Simulation summary

## (101) surface of α-cristobalite SiO2 with 4.9 Q³ silanols per nm², reaction O-GaMe2* + OH → O-GaMe(CH2)* + H2O (hydrogen abstraction by a radical; following O-H* + GaMe3 → O-GaMe2* + CH4; the grafted Ga is bonded to one O and one OH of the surface), 1.63 nm² cell
HSE06-D3(BJ)//r2SCAN+rVV10 results
calculated gap between the highest occupied and lowest unoccupied levels of the unreacted thin slab (surface states included): 6.05 eV
energy of the slab's highest occupied state with respect to vacuum prior to reaction: -7.37 eV
slab ε_LUMO referenced to the vacuum level (before reaction): -1.32 eV
calculated post-reaction bandgap of the thin slab with surface states included and any volatile product desorbed: 3.86 eV
post-reaction HOMO level of the slab relative to E_vac (any gaseous by-product removed): -6.46 eV
post-reaction slab LUMO (vs. vacuum, any volatile product removed): -2.61 eV

## H-Ge(100) surface (2×1, 1 H on each dimer atom), etch step F2(g) → F (on a further Ge) + F (on the site's own Ge), with none of the surface's bonds parted, though Ge-Ge is stretched to 3.0 Å (the first reaction of F2 near the Ge-Ge back bond of (*Ge)2GeF2; once the site has reacted with 1 HF), 1.28 nm² cell
HSE06-D3(BJ)//r2SCAN+rVV10 results
remark: its k-points omit Γ, so the gap may be too wide
calculated gap between the highest occupied and lowest unoccupied levels of the thin slab before reaction, including surface states: 1.83 eV
energy of the highest occupied state of the initial slab, referenced to vacuum: -5.45 eV
position of the slab's lowest empty level prior to reaction, with the vacuum level set to zero: -3.62 eV